Relaxed structures from a DFT study of interstitial O near the interface of SiO2 on the polar faces of Al0.25Ga0.75N

They can include metastable forms and reference structures, such as a clean host or a free molecule. Learned potentials proposed many of the starting structures, and made any amorphous part.

A periodic cell (Al40Ga118H12N150O147Si66), relaxed in HSE06:
533
Lattice="11.0371 11.4701 0 -11.9201 11.4701 0 0.8757 -0.6175 24.9292" pbc="T T T"
N -2.985 7.172 0.497
N 2.314 8.825 0.457
N 1.859 20.298 0.463
N -6.853 11.058 0.609
N 4.638 11.051 0.593
N -2.072 4.148 0.696
N 3.303 5.708 0.743
N 0.166 6.436 0.72
N -6.056 7.926 0.705
N 5.449 7.903 0.669
N -2.535 15.632 0.714
N 7.789 10.299 0.832
N -5.654 16.353 0.766
N 5.801 16.355 0.758
N 2.86 17.177 0.753
N -0.269 17.912 0.784
N -1.109 1.116 0.945
N 1.037 3.382 0.866
N -0.714 9.554 0.856
N -3.692 10.317 0.867
N -10.033 11.876 0.885
N 1.453 11.875 0.88
N -4.691 13.364 0.892
N 6.787 13.363 0.875
N 0.588 14.859 0.877
N -3.348 18.63 0.94
N -1.147 21.014 0.901
N -1.537 12.591 0.955
N -7.782 14.155 0.969
N 3.693 14.154 0.965
Ga -1.181 7.704 1.242
Ga -7.386 9.293 1.229
Ga 4.111 9.282 1.211
Ga -3.446 5.399 1.258
Ga 1.927 7.024 1.281
Ga -4.258 8.506 1.319
Ga 7.213 8.517 1.337
Al -10.411 10.059 1.308
Al 1.064 10.054 1.287
Ga -8.171 12.31 1.333
Ga 3.316 12.305 1.324
Ga 1.496 18.492 1.301
Ga -2.463 2.384 1.416
Ga 2.791 3.962 1.442
Ga -0.321 4.689 1.351
Al 5.036 6.157 1.387
Al -1.984 10.844 1.45
Al 9.492 10.835 1.447
Ga -5.125 11.547 1.371
Ga 6.366 11.542 1.352
Ga -2.898 13.854 1.417
Ga 2.347 15.434 1.447
Ga -0.775 16.162 1.377
Ga -3.896 16.813 1.414
Al 4.584 17.635 1.393
Ga -1.534 19.192 1.442
Al 0.592 1.643 1.47
Al 0.161 13.114 1.474
Ga -6.009 14.629 1.52
Ga 5.47 14.631 1.507
N -3.436 5.445 3.247
N -1.198 7.714 3.22
N -7.365 9.223 3.234
N 4.122 9.214 3.218
N 1.113 9.974 3.205
N 0.675 21.452 3.227
N 0.631 1.637 3.332
N -0.304 4.685 3.294
N 5.018 6.209 3.292
N 1.978 7.007 3.265
N -4.313 8.479 3.267
N 7.168 8.477 3.289
N -2.026 10.783 3.322
N 9.452 10.783 3.325
N 6.347 11.548 3.304
N -5.14 11.552 3.319
N -8.186 12.32 3.302
N 3.298 12.315 3.294
N 0.197 13.104 3.336
N -0.746 16.153 3.325
N 4.576 17.683 3.292
N 1.548 18.478 3.29
N 2.813 3.991 3.374
N -2.936 13.865 3.367
N 8.538 13.871 3.358
N -6.007 14.668 3.432
N 5.476 14.669 3.419
N 2.375 15.461 3.379
N -3.883 16.886 3.363
N -1.598 19.194 3.37
Ga -2.082 4.206 3.931
Al 3.268 5.744 3.916
Ga 0.17 6.476 3.881
Ga -2.959 7.217 3.9
Al -6.047 7.984 3.875
Al 5.433 7.979 3.883
Al 2.396 8.752 3.884
Ga -0.686 9.492 3.867
Ga -3.811 10.267 3.924
Ga 7.669 10.266 3.935
Ga -6.898 11.014 3.93
Ga 4.587 11.009 3.918
Ga -9.961 11.797 3.89
Ga 1.52 11.788 3.882
Ga -1.586 12.582 3.936
Ga 9.886 12.588 3.935
Al 5.888 16.44 3.926
Al 2.836 17.213 3.926
Ga -0.242 17.931 3.942
Ga -3.397 18.684 3.945
Al 1.955 20.225 3.906
Ga -1.115 20.991 3.922
Ga 1.033 3.431 3.953
Ga -4.701 13.336 3.981
Ga 6.776 13.335 3.972
Ga -7.794 14.118 3.959
Ga 3.69 14.117 3.953
Ga 0.599 14.895 3.962
Ga -2.511 15.654 3.98
Al -5.608 16.43 3.97
N 3.237 5.753 5.817
N -6.054 8.024 5.786
N 5.421 8.021 5.792
N 2.413 8.735 5.811
N -0.694 9.507 5.815
N -9.974 11.81 5.834
N 1.507 11.803 5.826
N 5.894 16.439 5.821
N 2.804 17.222 5.826
N 1.972 20.208 5.832
N 0.999 3.441 5.883
N -2.031 4.212 5.877
N 0.191 6.449 5.853
N -2.948 7.244 5.852
N -3.846 10.305 5.881
N 7.631 10.306 5.889
N -6.873 11.005 5.894
N 4.608 11.002 5.885
N -1.592 12.574 5.871
N 9.883 12.581 5.871
N -4.722 13.305 5.915
N 6.757 13.304 5.907
N -7.802 14.115 5.896
N 3.683 14.114 5.891
N 0.565 14.905 5.891
N -2.466 15.672 5.916
N -5.6 16.436 5.854
N -0.236 17.91 5.901
N -3.392 18.714 5.889
N -1.132 20.994 5.858
Al 1.933 6.981 6.421
Al 1.504 18.449 6.444
Ga 0.622 1.62 6.478
Ga 2.784 3.956 6.457
Al -0.29 4.694 6.456
Ga -3.391 5.462 6.52
Ga 5.01 6.246 6.516
Ga -1.168 7.741 6.463
Ga -4.295 8.505 6.5
Ga 7.178 8.506 6.513
Al -7.324 9.252 6.459
Al 4.149 9.251 6.453
Ga 1.065 10.026 6.456
Ga -2.037 10.774 6.453
Ga 9.435 10.786 6.467
Al -5.146 11.552 6.49
Al 6.331 11.554 6.488
Ga -8.215 12.308 6.486
Ga 3.266 12.305 6.478
Ga 0.184 13.083 6.475
Ga -2.93 13.852 6.471
Ga 8.547 13.866 6.458
Ga -6.02 14.647 6.502
Ga 5.464 14.654 6.489
Ga 2.35 15.424 6.46
Al -0.722 16.155 6.479
Ga -3.837 16.927 6.534
Ga 4.582 17.715 6.506
Ga -1.605 19.213 6.476
Ga 0.63 21.507 6.477
N -0.291 4.666 8.339
N 1.933 6.962 8.323
N 1.503 18.432 8.342
N 0.655 1.576 8.421
N 2.812 3.917 8.39
N -1.195 7.771 8.409
N -7.288 9.232 8.371
N 4.182 9.231 8.366
N -10.4 10.098 8.438
N 1.075 10.09 8.42
N -2.03 10.763 8.389
N 9.441 10.77 8.399
N -5.151 11.576 8.385
N 6.324 11.576 8.382
N -8.242 12.354 8.437
N 3.237 12.353 8.431
N 0.215 13.042 8.417
N -2.937 13.844 8.386
N 8.541 13.855 8.377
N 5.432 14.698 8.443
N 2.379 15.389 8.392
N -0.724 16.131 8.354
N -1.636 19.241 8.42
N -3.437 5.445 8.472
N -6.407 6.247 8.498
N 5.061 6.246 8.504
N -4.335 8.481 8.464
N 7.138 8.481 8.474
N -6.05 14.692 8.451
N -3.88 16.911 8.482
Ga 0.124 6.462 8.937
Ga 2.387 8.758 8.918
Al -7.802 14.145 8.939
Al 3.683 14.145 8.935
Ga -0.314 17.931 8.938
Ga 1.953 20.233 8.918
Ga 1.035 3.389 9.037
Ga -2.058 4.165 9.017
Ga 3.275 5.683 9.026
Ga -3.811 10.281 9.003
Ga 7.661 10.282 9.007
Ga -6.909 11.044 9.027
Ga 4.566 11.041 9.019
Al 1.521 11.836 9.045
Ga -1.601 12.566 8.978
Ga 9.873 12.574 8.975
Ga -4.706 13.376 9.027
Ga 6.772 13.379 9.019
Ga 0.604 14.853 9.035
Ga -2.497 15.627 9.011
Ga 2.849 17.151 9.032
Ga -2.957 7.241 9.106
Ga -0.691 9.536 9.08
Al -9.955 11.845 9.056
Al -5.598 16.419 9.133
Al 5.885 16.422 9.137
Ga -3.4 18.708 9.109
Ga -1.136 21.009 9.076
Al -6.044 8.007 9.152
Al 5.426 8.008 9.151
N -7.835 14.197 10.77
N 3.649 14.196 10.769
N -2.045 4.106 10.927
N 0.16 6.488 10.86
N 2.364 8.687 10.855
N -3.774 10.294 10.919
N 7.696 10.29 10.924
N -1.613 12.587 10.881
N 9.859 12.589 10.876
N -2.479 15.57 10.914
N -0.278 17.957 10.858
N 1.926 20.16 10.851
N 0.988 3.308 10.983
N 3.199 5.72 11.002
N -2.938 7.246 11.046
N -6.937 11.027 11.008
N 4.534 11.026 11.005
N -9.922 11.865 11.009
N 1.553 11.86 10.99
N -4.662 13.388 10.977
N 6.814 13.384 10.967
N 0.562 14.777 10.976
N 2.771 17.195 11.011
N -3.38 18.711 11.05
N -6.124 8.08 11.142
N 5.344 8.081 11.139
N -0.64 9.582 11.078
N -5.608 16.4 11.09
N 5.873 16.404 11.101
N -1.088 21.055 11.07
Al 1.879 6.954 11.176
Al 1.442 18.424 11.16
Ga -0.281 4.675 11.518
Ga -10.297 10.053 11.545
Ga -2.036 10.833 11.541
Ga 9.436 10.832 11.533
Ga -5.119 11.583 11.515
Ga 6.353 11.584 11.514
Ga -8.106 12.474 11.518
Ga 3.359 12.471 11.486
Al 8.579 13.84 11.544
Ga -0.715 16.138 11.498
Al 0.546 1.538 11.562
Ga 2.748 3.89 11.637
Al -7.523 9.339 11.645
Al 3.946 9.341 11.635
Ga 1.186 10.057 11.585
Al 0.116 13.012 11.553
Al -2.891 13.843 11.55
Ga -6.104 14.549 11.561
Ga 5.38 14.552 11.567
Ga 2.314 15.364 11.642
Ga -3.758 16.868 11.638
Ga -3.317 5.41 11.656
Ga -1.138 7.741 11.735
Ga -4.251 8.548 11.687
Ga 7.221 8.539 11.683
Ga -1.577 19.21 11.727
Ga 4.966 6.215 11.772
Ga 4.532 17.693 11.803
O -6.904 13.416 13.011
O 4.63 13.463 13.019
O -8.738 9.733 13.089
O 2.627 9.808 13.089
O 0.21 0.938 13.171
H 2.8 3.782 13.16
O -0.187 12.438 13.177
O -2.586 13.621 13.24
O 8.851 13.597 13.235
H 2.369 15.27 13.165
O -0.531 16.593 13.237
H -1.346 19.335 13.239
O -0.113 5.16 13.252
H -0.929 7.855 13.254
O -4.958 11.433 13.285
O 6.47 11.385 13.282
O -3.228 16.648 13.343
O -2.802 5.26 13.375
O -3.943 8.945 13.451
O 7.511 8.908 13.454
O 4.923 6.037 13.594
O 4.505 17.561 13.635
O 9.054 11.036 13.736
O -2.375 11.059 13.723
Si 9.83 12.544 13.947
Si -1.605 12.572 13.949
Si -3.961 10.438 14.032
Si 7.472 10.401 14.035
Si -1.84 16.692 14.148
Si -1.413 5.25 14.182
O 3.157 7.693 14.485
Si 2.945 9.281 14.643
Si -6.749 13.734 14.614
Si 4.737 13.739 14.63
Si -8.438 9.299 14.666
O -5.565 14.873 14.675
O 2.789 19.178 14.704
O 5.904 14.884 14.788
Si 4.036 6.377 14.887
O -7.025 10.018 14.897
O 4.358 9.993 14.895
Si 3.671 17.839 14.984
O -8.203 14.202 15.145
O 3.253 14.172 15.109
O -1.877 18.056 15.057
O -1.332 4.012 15.21
O 2.926 5.231 15.203
O -1.407 6.563 15.166
O -1.746 15.51 15.235
O 2.545 16.691 15.251
O -0.885 1.458 15.479
O -6.335 12.49 15.543
O 5.118 12.462 15.528
O -1.291 12.954 15.486
O 1.128 3.204 15.631
O -4.53 10.52 15.557
O 6.872 10.461 15.55
O -4.268 17.141 15.74
Si 2.645 3.749 15.793
O 1.864 9.528 15.817
O -9.568 9.682 15.752
Si -6.086 10.928 15.842
Si 5.323 10.895 15.831
O 0.704 14.719 15.76
Si 2.248 15.209 15.83
O -3.745 5.603 15.888
Si -4.867 15.618 15.946
Si -0.432 2.948 15.986
Si -0.872 14.442 16.032
Si 6.666 15.556 16.063
Si -3.037 18.179 16.149
O -6.454 6.573 16.35
Si -2.551 6.683 16.283
O 4.908 6.676 16.254
O -2.853 8.281 16.525
O 8.65 8.309 16.451
O -0.985 21.172 16.535
O -0.565 9.653 16.666
O 7.694 14.497 16.716
O -3.85 14.601 16.683
O -6.111 15.814 16.972
Si 0.539 20.929 17.071
Si 0.96 9.383 17.173
O 5.495 15.747 17.165
Si 9.497 9.443 17.256
O -6.583 10.579 17.331
O 4.819 10.567 17.323
O 2.869 3.806 17.371
Si -2.02 9.409 17.356
O 2.622 15.219 17.38
Si 5.473 5.82 17.536
O -0.861 3.064 17.555
O -2.853 10.779 17.623
O 8.622 10.781 17.553
O -1.379 14.54 17.58
O -2.54 17.598 17.569
O -2.025 6.192 17.734
Si 5.146 17.239 17.676
O 0.705 19.442 17.738
O 1.068 7.928 17.923
Si -2.949 14.502 18.035
Si -2.416 2.983 18.052
O 1.44 10.525 18.239
O -10.076 10.567 18.196
O 6.814 6.332 18.316
O -4.563 6.298 18.491
O 4.316 5.665 18.638
Si 3.085 4.615 18.727
Si 2.704 16.069 18.727
Si -3.608 17.306 18.748
O -3.201 13.118 18.807
O 8.414 13.074 18.84
O 1.4 17.022 18.832
O 3.963 17.093 18.755
O -1.962 20.475 18.752
Si -3.056 5.789 18.916
O -1.642 8.935 18.86
Si -6.55 10.993 18.893
Si 4.909 11.012 18.874
Si -3.464 11.54 18.941
Si 8.015 11.524 18.883
O -2.902 4.177 19.048
O 1.787 5.532 19.031
O -3.438 15.712 19.025
O 6.445 11.394 19.08
O -7.383 12.374 19.098
O 4.041 12.366 19.111
Si 0.947 18.551 19.093
O -5.015 11.297 19.191
Si 1.368 7.073 19.296
Si -10.24 11.13 19.72
O 3.442 3.44 19.766
O -7.086 9.727 19.768
O 4.458 9.731 19.781
Si 1.258 11.087 19.764
O 2.911 14.905 19.818
O 2.149 1.189 19.934
O 2.113 19.279 19.935
O 2.608 7.815 20.014
O 1.659 12.638 19.964
O -3.163 18.228 19.976
O -0.419 18.382 19.953
Si 9.976 9.925 20.099
O 11.171 10.994 20.132
Si -8.292 13.335 20.052
Si 3.136 13.327 20.076
Si -1.54 9.871 20.188
O -0.261 10.84 20.199
O 8.638 10.795 20.189
O -2.58 6.497 20.28
O 0.081 6.946 20.292
O -2.775 10.889 20.256
Si -8.27 9.085 20.679
Si 3.283 9.103 20.715
Si -1.795 18.682 20.709
O -9.399 10.239 20.77
O 2.17 10.268 20.811
Si -1.322 7.154 21.06
O -1.828 20.233 21.196
O -1.506 8.743 21.326
O -7.559 13.367 21.486
O 3.903 13.362 21.494
O -6.158 11.197 22.112
O 5.365 11.224 22.095
O -1.961 17.847 22.088
O -7.902 8.608 22.194
O 3.652 8.651 22.236
O -1.401 6.482 22.564
Si -6.688 12.62 22.599
Si 4.81 12.635 22.593
O 7.354 6.256 23.249
O -5.371 8.633 23.186
O 6.15 8.638 23.18
Si -2.998 18.188 23.246
O 5.365 4.186 23.274
O -0.01 4.294 23.295
O 1.582 7.298 23.259
O -3.173 15.476 23.291
O 4.89 15.659 23.261
O -0.466 15.77 23.289
O 1.075 18.787 23.295
O -1.264 1.915 23.397
O -2.699 4.099 23.403
O 2.765 4.683 23.374
O -4.091 6.252 23.412
O -5.497 13.382 23.39
O -1.687 13.391 23.442
O 6 13.419 23.369
O 2.286 16.193 23.411
O 1.54 0.863 23.534
O 8.768 8.285 23.529
Ga -5.46 10.374 23.546
Ga 6.036 10.38 23.53
O 1.121 12.328 23.523
O 4.668 6.606 23.557
O -2.776 8.328 23.598
Si 2.724 8.365 23.557
O 10.357 10.316 23.642
O -3.716 10.899 23.594
O 7.791 10.872 23.558
O 4.226 18.078 23.57
Si 2.246 19.834 23.552
Ga 1.206 5.561 23.696
Si -2.535 6.744 23.69
O -9.441 9.862 23.683
O 2.038 9.85 23.691
O -1.141 10.34 23.656
O -7.811 12.146 23.74
O 3.699 12.121 23.736
Ga -4.893 15.142 23.733
Ga 6.569 15.195 23.734
Ga 0.707 17.053 23.749
Si -1.268 3.459 23.808
Si 6.148 7.224 23.822
Si -1.733 14.95 23.809
Ga -0.206 0.571 23.894
Si 4.212 5.067 23.875
Si -5.339 7.232 23.86
Ga -0.622 12.054 23.904
Si 3.748 16.547 23.882
Si 8.884 9.812 23.991
Si -2.614 9.852 24.028
Si -9.201 11.41 24.057
Si 2.296 11.404 24.051
O -2.097 17.682 24.518
H 1.943 2.744 24.772
H 0.105 9.037 24.767
H -3.849 12.716 24.798
H 7.629 12.725 24.78
H 1.489 14.233 24.783
H -0.331 20.412 24.808
H -6.814 13.568 24.886
H 4.654 13.577 24.881
